When a surface Hf atom (bonded to 6 O, and to N of the adsorbate; 3.1 Å below the adsorbate-free surface's top heavy atom) beside intact adsorbed benzotriazole on amorphous HfO2 with 6.7 OH per nm² (coverage 0.84 per nm²) is calculated with HSE06 ΔSCF on r2SCAN+rVV10 geometries (remark: its lab check passed, but had no case like this; one small patch, and a learned potential made the glass; its calibration, in a metal, may not carry over; less sure for a transition metal in a compound), the Hf 4f7/2 binding energy (referenced to the vacuum level of the adsorbate-free surface, calibrated to one measured line) is 20.84 eV.

We ran HSE06 ΔSCF on r2SCAN+rVV10 geometries on a Hf atom (in Cl3H2HfO3Ti; bonded to 3 O, and to 2 O of the surface) of the adsorbed product of the step Hf-O-H* + TiCl4 → Hf-O-TiCl3* + HCl (earlier: HfCl4 binds at O-H and loses Cl as HCl, then H2O replaces the grafted group's Cl with OH, releasing HCl (three times)) on α-cristobalite SiO2(101) with 4.9 single silanols per nm² (coverage 0.61 per nm²) (remark: its lab check passed, but had no case like this; its calibration, in a metal, may not carry over; the product may have lower forms; less sure for a transition metal in a compound) and found that its Hf 4f7/2 binding energy (referenced to the vacuum level of the adsorbate-free surface, calibrated to one measured line) is 23.20 eV.

We ran HSE06 ΔSCF on r2SCAN+rVV10 geometries on a Hf atom (in Cl3Hf; bonded to 3 Cl, and to 3 O of the surface) of the adsorbed product of the step O-H* + HfCl4 → O-HfCl3* + HCl on non-crystalline Al2O3 carrying 7.2 OH per nm² of surface (adsorbed at an areal density of 0.90/nm²) (remark: its lab check passed, but had no case like this; one small patch, and a learned potential made the glass; the surface is metastable, as it has a lower form; its calibration, in a metal, may not carry over; the product may have lower forms; less sure for a transition metal in a compound) and found that its Hf 4f7/2 binding energy (referenced to the vacuum level of the adsorbate-free surface, calibrated to one measured line) is 22.23 eV.